Computed values

* O(2×2)/Ru(0001) surface with hcp-site O at 1/4 ML coverage, Cl atom (bonded to Ti) of intact adsorbed TiCl4, adsorbate coverage of 0.99 per nm²: RPBE ΔSCF on r²SCAN+rVV10 geometries (remark: its lab check passed, but had no case like this; partly dissociated, with a bond stretched by over 18%; at best metastable, as a reacted form is lower; a bond of the surface opens) core-level Cl 2p3/2 binding energy (from the Fermi level, calibrated to one measured line) 197.85 eV
* clean Mo(110) surface, Cl atom (bonded to Ta, and to 2 Mo of the surface; one of 2 alike) of intact adsorbed TaCl5, adsorbate coverage of 0.89 per nm²: r²SCAN ΔSCF on r²SCAN+rVV10 geometries (remark: its lab check passed, but had no case like this; at best metastable, as a reacted form is lower) core-level Cl 2p3/2 binding energy (from the Fermi level, calibrated to one measured line) 199.16 eV
* bare a-Al2O3, Cl atom (bonded to Al of the surface) of reacted AlMe2Cl (split into C2H6Al (on Al and O) and Cl (on Al)), adsorbate coverage of 0.90 per nm²: PBEsol ΔSCF on r²SCAN+rVV10 geometries (remark: its lab check passed, but had no case like this; one small patch, and a learned potential made the glass; other products may be lower) core-level Cl 2p3/2 binding energy (from the vacuum level of the adsorbate-free surface, calibrated to one measured line) 204.35 eV
* bare TiN(100), Cl atom (bonded to Mo, and to Ti of the surface; one of 2 alike) of intact adsorbed MoO2Cl2, coverage 0.86 per nm²: PBEsol ΔSCF on r²SCAN+rVV10 geometries (remark: its lab check passed, but had no case like this) core-level Cl 2p3/2 binding energy (from the Fermi level, calibrated to one measured line) 198.95 eV
* α-cristobalite SiO2(101) surface with 4.9 single silanol groups per nm², Cl atom (in Cl3HMo; bonded to Mo; accepting 2 H bonds from O; one of 3 alike) of the adsorbed product of the step O-MoCl4* + AlHMe2 → O-MoHCl3* + AlMe2Cl (earlier: MoCl5 binds at O-H and loses Cl as HCl), adsorbate coverage of 0.61 per nm²: r²SCAN ΔSCF on r²SCAN+rVV10 geometries (remark: its lab check passed, but had no case like this; the product may have lower forms) core-level Cl 2p3/2 binding energy (from the vacuum level of the adsorbate-free surface, calibrated to one measured line) 205.17 eV
* clean NiAl(110) surface, Cl atom (bonded to P; one of 3 alike) of intact adsorbed PCl3, adsorbate coverage of 1.08 per nm²: r²SCAN ΔSCF on r²SCAN+rVV10 geometries (remark: its lab check passed, but had no case like this; at best metastable, as a reacted form is lower) core-level Cl 2p3/2 binding energy (from the Fermi level, calibrated to one measured line) 199.11 eV
* bare W(110), Cl atom (bonded to 3 W of the surface; one of 3 alike) of reacted MoCl5 (split into Cl2Mo (on W) and 3 × Cl (on W)), coverage 0.88 per nm²: RPBE ΔSCF on r²SCAN+rVV10 geometries (remark: its lab check passed, but had no case like this; other products may be lower) core-level Cl 2p3/2 binding energy (from the Fermi level, calibrated to one measured line) 199.50 eV
* clean RuAl(110) surface, Cl atom (in Cl3Ti; bonded to Ti, and to Ru of the surface; one of 3 alike) of reacted TiCl4 (split into Cl3Ti (on Al and Ru) and Cl (on Al and Ru)), adsorbate coverage of 1.00 per nm²: PBEsol ΔSCF on r²SCAN+rVV10 geometries (remark: its lab check passed, but had no case like this; other products may be lower) core-level Cl 2p3/2 binding energy (from the Fermi level, calibrated to one measured line) 198.79 eV